DFT (r2SCAN) gives Mg12Au2Ga5 (#12) a states at the Fermi level per eV per atom of its element (Au 5d) of 0.058, a states at the Fermi level per eV per atom of its element (Ga 4s) of 0.081 and a states at the Fermi level per eV per atom of its element (Ga 4p) of 0.48. r2SCAN+rVV10 gives BaDyCuTe3 (#63) a shear modulus of 21.8 GPa, a Young's modulus of 55.8 GPa, a Poisson ratio of 0.28, a density of 6.72 g/cm³, a hydrostatic bulk modulus of 42.3 GPa and a universal anisotropy index of 1.6. hybrid DFT (HSE06) predicts that FrVI3 (#194) has a calculated least direct gap of 3.79 eV and a calculated band gap with spin-orbit coupling of 3.65 eV. DFT (r2SCAN) predicts that SrAg9Sn2 (#166) has a width of hyperbolic range of 0.00 eV and a mean interband ε2 from 800 to 2500 nm of 58. hybrid DFT (HSE06) predicts that Na4OAt2 (I4/mmm) has a calculated band gap of 2.97 eV. DFT (r2SCAN) gives La2Ni2Ge (#15) a colour CIELAB (L*) of 78, a colour CIELAB (a*) of 1, a colour CIELAB (b*) of -2 and a colour CIELAB (C*) of 2. DFT (r2SCAN) predicts that Sr6IrAu3 (#14) has a states at the Fermi level per eV per atom of its element (Sr 4d) of 0.36, a states at the Fermi level per eV per atom of its element (Ir 5d) of 0.12 and a states at the Fermi level per eV per atom of its element (Au 5d) of 0.017. DFT (r2SCAN) predicts that Ag6Zn6In (#191) has a mean Bader basin volume (Ag) of 18.6 Å³, a mean Bader basin volume (Zn) of 13.6 Å³ and a mean Bader basin volume (In) of 20.6 Å³. DFT (r2SCAN) predicts that Sc4Ni2In5 (P2/m) has a permittivity at 633 nm (ε1) of -2.5 and a permittivity at 633 nm (ε2) of 16. DFT (r2SCAN) predicts that La2PuS3 (#164) has a calculated band gap of 0.00 eV. DFT (r2SCAN) gives CaGa2O4 (Pna21) a mean Bader basin volume (Ca) of 12.3 Å³, a mean Bader basin volume (Ga) of 8.7 Å³ and a mean Bader basin volume (O) of 15.3 Å³. r2SCAN+U gives CeH2CP2O6 (#12) a field gradient Vzz (Ce) of 8.06 ×10²¹ V/m², a field gradient's asymmetry (Ce) of 0.06, a field gradient Vzz (C) of 0.47 ×10²¹ V/m², a field gradient's asymmetry (C) of 0.63, a field gradient Vzz (P) of 2.34 ×10²¹ V/m² and a field gradient's asymmetry (P) of 0.49. DFT (r2SCAN) gives Ba2MgAu4Si3 (P-4m2) a formation energy of -0.54 eV/atom. r2SCAN+U gives Ba2InWO6 (#139) a largest spin moment within a sphere of 0.42 μB. DFT (r2SCAN) gives PdTi3S6 (#163) an absorption of a small sphere in water (400 to 700 nm) of 16 μm²/μm³ and an absorption of a small sphere in water (700 to 1350 nm) of 8.2 μm²/μm³. r2SCAN+rVV10 gives C15H10F2O (#2) an electron mass (at 4° from b) of 1.7 m_e, an electron mass (at 30° from [101]) of 5.8 m_e and an electron mass (at 15° from [10−1]) of 9.6 m_e. r2SCAN+U shifted to the HSE06 gap predicts that FeAmO3 (#62) has a refractive index at long wavelengths of 2.31, an electronic permittivity of 5.35, a refractive index at 589 nm of 2.44, a birefringence at long wavelengths of 0.067, a birefringence at 589 nm of 0.103 and a Abbe number of 9.6. r2SCAN+U+rVV10 predicts that Tl2AgMnBr5 (#36) has an electrons per atom (filled shells, Tl 6s) of 1.9, a band centre from the valence band top (filled shells, Tl 6s) of -3.78 eV, an electrons per atom (filled shells, Tl 6p) of 0.9, an electrons per atom (filled shells, Ag 4d) of 9.9, a band centre from the valence band top (filled shells, Ag 4d) of -2.25 eV and an electrons per atom (filled shells, Mn 3d) of 5.2. DFT (r2SCAN) gives Na3Np2HfS6 (#12) a formation energy of -1.82 eV/atom. r2SCAN shifted to the HSE06 gap gives stronalsite (Na2SrAl4Si4O16) a refractive index at 589 nm (along a) of 1.55, a refractive index at 589 nm (along b) of 1.56 and a refractive index at 589 nm (along c) of 1.56. In the lab, it shows a refractive index of 1.563 (stronalsite, at 589 nm, least principal value). DFT (r2SCAN) gives Ba2PdCu3Sn4 (#115) an interband ε2 (3 eV) of 9.5 and an interband ε2 (5 eV) of 6.0. r2SCAN+rVV10 predicts that K3MoS3 (#12) has a nearest neighbours (Mo–Mo) of 2.26 Å, a nearest neighbours (Mo–S) of 2.30 Å and a nearest neighbours (K–S) of 3.06 Å. r2SCAN+U gives KZrVF7 (#52) a mean Bader basin volume (K) of 19.7 Å³, a mean Bader basin volume (Zr) of 9.5 Å³, a mean Bader basin volume (V) of 10.6 Å³ and a mean Bader basin volume (F) of 14.4 Å³. r2SCAN+rVV10 predicts that Mg2PbBi2 (#164) has a hole mass (in the ab plane) of 0.26 m_e and a hole mass (along c) of 0.77 m_e. hybrid DFT (HSE06) gives NaCr2CmO8 (#119) a calculated least direct gap of 3.43 eV and a calculated band gap with spin-orbit coupling of 2.81 eV. DFT (r2SCAN) gives NbVMo4 (#123) a unscreened plasma energy of free electrons of 6.94 eV, a least unscreened plasma energy over polarisations of 6.27 eV, a lowest plasmon of 11.17 eV, a sunlight absorbed by an opaque piece of 34 %, a daylight through a 10 nm film of 14 % and a width of hyperbolic range of 0.00 eV. DFT (r2SCAN) predicts that CaNiGa3 (I4mm) has a states at the Fermi level of 0.44 per eV per atom. DFT (r2SCAN) predicts that lithium ytterbium sulfide (#166) has a formation energy of -1.89 eV/atom. DFT (r2SCAN) gives Sr2CoGe2 (#12) a plasma frequency of 1.38 eV, a rms Fermi velocity of 2.47 ×10⁵ m/s, a resistivity times mean free path of 67.4 ×10⁻¹⁶ Ω m², a lowest plasma frequency of 1.21 eV, a highest plasma frequency of 1.65 eV and a resistivity times mean free path along best axis of 49.7 ×10⁻¹⁶ Ω m². DFT (r2SCAN) predicts that Au3Ga (#44) has a nearest neighbours (Au–Ga) of 2.63 Å. r2SCAN+rVV10 predicts that tantalum pentafluoride (#14) has a field gradient Vzz (Ta) of 57.4 ×10²¹ V/m², a field gradient's asymmetry (Ta) of 0.01, a quadrupole coupling size (Ta) of 4400 MHz and a highest NQR line (Ta) of 943 MHz. DFT (r2SCAN) gives V2Ir5Pt (#38) a colour CIELAB (L*) of 85, a colour CIELAB (a*) of 0.00, a colour CIELAB (b*) of -3 and a colour CIELAB (C*) of 3.